| compound | symmetry | case | method | remark | result |
|---|---|---|---|---|---|
| (211)-oriented Ti3Al2O surface | No. 213 | - | r2SCAN | - | γ_surf 2.05 J/m^2 |
| (010)-oriented CeRuRh surface | No. 74 | - | r2SCAN | - | γ_surf 1.60 J/m^2 |
| Li2Pb2S3 | No. 166 | V(S)⁰ center | HSE06+D3 | - | total magnetic moment change ΔM upon vacancy formation 0.00 μ_B |
| Zn5Se4S | No. 160 | - | r2SCAN+rVV10 | - | net magnetic moment μ 0.00 Bohr magnetons per atom |
| (10-10)-oriented HfTaAlC surface | No. 186 | - | r2SCAN | - | γ_surf 2.11 J/m^2 |
| YMn2B6 | Immm | (121) surface | r2SCAN | on (121), with the saddle 0.12 eV below the gas | r2SCAN E_act for surface dissociation of H2 (gas-phase initial state) 0 eV |
| HgIn2O4 | No. 227 | - | G0W0@r2SCAN | - | one-shot GW band gap 1.74 eV |
| GdRhAl | No. 62 | - | r2SCAN | - | rigidity modulus 32 GPa; E-modulus 87 GPa |
| Cs3BaEu4Mo8O32 | F222 | - | r2SCAN | - | incompressibility 50 GPa |
| Nd2ThSi4 | No. 71 | - | r2SCAN | - | incompressibility 96 GPa |
| Zr3PdC | No. 63 | - | r2SCAN | - | V/N 17.7 A^3/atom |
| K3NbSe4 | No. 62 | - | HSE06 | - | calculated Eg^dir 2.66 eV |